According to DFT-HSE06, Ba1 Sb1 (P-62m) has a calculated band gap of 0.71 eV.